Q: What does DD-PBE0 on HSE06 geometries give for a N antisite on the Si site in beta-Si3N4 (charge -2, spin 1/2, about C1 symmetry, nucleus: N with 2 Si at 1.61 to 1.62 Å, 2.58 Å from the atom with the most spin)?
A: The ¹⁴N Fermi contact hyperfine constant is 6.29 MHz, the dipolar hyperfine coupling T of ¹⁴N (A∥ = A_iso + 2T) is 1.50 MHz, the ¹⁴N nuclear quadrupole coupling constant is 1.00 MHz and the ∫(ρ↑ − ρ↓) dV over the atom's Voronoi cell is 0.026 electrons.